Simulation summary

Crystal; System; Theory; Remark; Initial-state Ga 1s core-level shift (CLS) from the mean Ga binding energy in the defect-free film [eV]; Initial-state gallium 1s core-electron binding energy minus that of the same atom without the defect [eV]
amorphous Ga2O3; "Ga atom (bonded to 4 O; to 5 O without the defect; 2.46 Å from the defect) at interstitial H (charge -1; as H on metal; nearest metals Ga at 1.5 Å, Ga at 2.5 Å, Ga at 2.8 Å, Ga at 3.0 Å and Ga at 3.2 Å)"; r2SCAN meta-GGA; "not checked against measurements; a learned potential made the glass; usually not the lowest form at this charge; includes a lasting rearrangement of the glass; without the cell's charged background, about 0.2 eV higher per unit of positive charge; with the core hole its sign may differ"; 0.50; 0.26
amorphous In-Ga-O with In:Ga = 1:2; "Ga atom (bonded to 4 O; 3.14 Å from the defect) at an O vacancy (charge 0; the missing O was bonded to 1 In and 2 Ga; nearest metals In at 1.7 Å, Ga at 1.8 Å, Ga at 2.8 Å, Ga at 3.1 Å and In at 3.3 Å)"; r2SCAN meta-GGA; "not checked against measurements; a learned potential made the glass; includes a lasting rearrangement of the glass; with the core hole its sign may differ"; -0.40; -0.28
amorphous phase of In-Ga-Zn-O with 1:2:1 cation stoichiometry; "Ga atom (neighbours O at 1.85, 1.96, 1.97 and 2.19 Å; H at 1.60 Å; nearest metal Ga at 3.04 Å; 1.6 Å from the defect) at interstitial H (charge -1; as H on metal; nearest metals Ga at 1.6 Å, Zn at 2.1 Å, In at 2.8 Å, Zn at 3.0 Å and Zn at 3.2 Å)"; r2SCAN meta-GGA; "not checked against measurements; a learned potential made the glass; usually not the lowest form at this charge; without the cell's charged background, about 0.2 eV higher per unit of positive charge; with the core hole its sign may differ"; -0.13; -0.35
amorphous phase of In-Ga-Zn-O with 5:1:6 cation stoichiometry; "Ga atom (bonded to 4 O; 3.90 Å from the defect) at an O vacancy holding one H (charge +1; as H on metal; the missing O was bonded to 2 In and 2 Zn; nearest metals Zn at 2.0 Å, In at 2.1 Å, In at 2.1 Å, Ga at 3.7 Å and Ga at 3.7 Å)"; r2SCAN meta-GGA; "not checked against measurements; a learned potential made the glass; includes a lasting rearrangement of the glass; without the cell's charged background, about 0.2 eV higher per unit of positive charge; with the core hole its sign may differ"; -0.10; 0.08
amorphous In-Ga-O with In:Ga = 1:1; "Ga atom (bonded to 5 O; 3.27 Å from the defect) at an O vacancy holding two H (charge 0; as two H on metals; the missing O was bonded to 2 In and 2 Ga; nearest metals Ga at 2.2 Å, Ga at 2.2 Å, In at 2.3 Å, In at 2.8 Å and In at 3.4 Å)"; r2SCAN meta-GGA; "not checked against measurements; a learned potential made the glass; with the core hole its sign may differ"; 0.32; 0.07
amorphous In-Ga-Zn oxide (In:Ga:Zn = 1:4:1); "Ga atom (bonded to 5 O; 2.83 Å from the defect) at interstitial H (charge +1; as a hydroxyl; nearest metals Ga at 2.5 Å, Ga at 2.5 Å, Ga at 2.8 Å, Ga at 2.8 Å and In at 3.0 Å)"; r2SCAN meta-GGA; "not checked against measurements; a learned potential made the glass; without the cell's charged background, about 0.2 eV higher per unit of positive charge; with the core hole its sign may differ"; 0.03; 0.06
amorphous In-Ga-O with In:Ga = 1:5; "Ga atom (neighbours O at 1.80, 1.81, 2.03 and 2.03 Å; nearest metal Ga at 2.76 Å; 2.16 Å from the defect) at an O vacancy (charge +2; the missing O was bonded to 3 Ga; nearest metals Ga at 2.2 Å, Ga at 2.3 Å, Ga at 2.3 Å, Ga at 3.4 Å and In at 3.4 Å)"; r2SCAN meta-GGA; "not checked against measurements; a learned potential made the glass; without the cell's charged background, about 0.2 eV higher per unit of positive charge; with the core hole its sign may differ"; 0.66; 0.91
amorphous phase of In-Ga-Zn-O with 3:2:1 cation stoichiometry; "Ga atom (bonded to 5 O; 3.19 Å from the defect) at interstitial H (charge -1; as a hydroxyl; nearest metals Ga at 2.4 Å, In at 2.8 Å, In at 3.0 Å, In at 3.2 Å and Ga at 3.2 Å)"; r2SCAN meta-GGA; "not checked against measurements; a learned potential made the glass; it may ionize in a larger cell; metals trap two of the electrons, and in HSE06 such forms are almost never as stable as charge +1; includes a lasting rearrangement of the glass; without the cell's charged background, about 0.2 eV higher per unit of positive charge; with the core hole its sign may differ"; -0.10; -0.12
amorphous In-Ga-O with In:Ga = 2:1; "Ga atom (neighbours O at 1.91, 1.91, 1.91 and 2.12 Å; H at 1.67 Å; nearest metal In at 3.13 Å; 1.67 Å from the defect) at an O vacancy holding two H (charge 0; as two H on metals; the missing O was bonded to 1 In and 2 Ga; nearest metals Ga at 1.9 Å, Ga at 2.0 Å, In at 2.5 Å, In at 3.1 Å and In at 3.3 Å)"; r2SCAN meta-GGA; "not checked against measurements; a learned potential made the glass; with the core hole its sign may differ"; 0.11; 0.45
amorphous phase of In-Ga-Zn-O with 1:3:6 cation stoichiometry; "Ga atom (bonded to 4 O; 3.92 Å from the defect) at an O vacancy holding two H (charge 0; as two H on metals; the missing O was bonded to 2 Ga and 1 Zn; nearest metals Ga at 1.8 Å, Ga at 1.9 Å, Zn at 2.5 Å, Ga at 2.6 Å and Zn at 3.2 Å)"; r2SCAN meta-GGA; "not checked against measurements; a learned potential made the glass; with the core hole its sign may differ"; 0.58; -0.08
amorphous Ga-Zn-O with Ga:Zn = 1:5; "Ga atom (bonded to 5 O; to 4 O without the defect; 3.79 Å from the defect) at an O vacancy (charge 0; the missing O was bonded to 1 Ga and 3 Zn; nearest metals Zn at 1.6 Å, Ga at 1.6 Å, Zn at 2.4 Å, Zn at 2.4 Å and Ga at 3.2 Å)"; r2SCAN meta-GGA; "not checked against measurements; a learned potential made the glass; with the core hole its sign may differ"; 0.10; 0.01
amorphous Ga-Zn-O with Ga:Zn = 2:1; "Ga atom (bonded to 5 O; 3.51 Å from the defect) at an O vacancy holding one H (charge -1; as H on metal; the missing O was bonded to 2 Ga and 1 Zn; nearest metals Ga at 1.6 Å, Zn at 1.8 Å, Ga at 3.1 Å, Zn at 3.4 Å and Ga at 3.5 Å)"; r2SCAN meta-GGA; "not checked against measurements; a learned potential made the glass; metals trap two of the electrons; without the cell's charged background, about 0.2 eV higher per unit of positive charge; with the core hole its sign may differ"; -0.09; 0.11
amorphous phase of In-Ga-Zn-O with 2:3:1 cation stoichiometry; "Ga atom (bonded to 4 O; 3.48 Å from the defect) at an O vacancy (charge 0; the missing O was bonded to 1 In and 2 Ga; nearest metals Ga at 1.6 Å, Ga at 1.6 Å, In at 2.3 Å, Ga at 3.5 Å and Ga at 3.8 Å)"; r2SCAN meta-GGA; "not checked against measurements; a learned potential made the glass; with the core hole its sign may differ"; 0.06; -0.06
amorphous Ga-Zn-O with Ga:Zn = 1:2; "Ga atom (bonded to 4 O; 3.77 Å from the defect) at an O vacancy (charge 0; the missing O was bonded to 1 Ga and 2 Zn; nearest metals Zn at 1.3 Å, Ga at 1.6 Å, Zn at 1.7 Å, Zn at 3.4 Å and Ga at 3.5 Å)"; r2SCAN meta-GGA; "not checked against measurements; a learned potential made the glass; with the core hole its sign may differ"; -0.04; -0.03
amorphous Ga-Zn-O with Ga:Zn = 5:1; "Ga atom (bonded to 4 O; 3.70 Å from the defect) at two interstitial H from a split H2 (charge 0; as one H on metal and a hydroxyl; the metals nearest to either H are Ga at 1.6 Å, Ga at 2.4 Å, Ga at 2.5 Å, Zn at 2.8 Å and Ga at 3.0 Å)"; r2SCAN meta-GGA; "not checked against measurements; a learned potential made the glass; with the core hole its sign may differ"; 0.24; 0.06
a-InGaZnO4 at a low density of 4.75 g/cm³; "Ga atom (bonded to 4 O; 1.93 Å from the defect) at an O vacancy with one H 4.3 Å away (charge +1; as H on metal; the missing O was bonded to 2 In and 1 Ga; the metals nearest to the vacant site are Ga at 1.9 Å, In at 2.4 Å, In at 2.9 Å, Zn at 3.3 Å and Zn at 4.0 Å)"; r2SCAN meta-GGA; "not checked against measurements; a learned potential made the glass; without the cell's charged background, about 0.2 eV higher per unit of positive charge; with the core hole its sign may differ"; 0.12; -0.22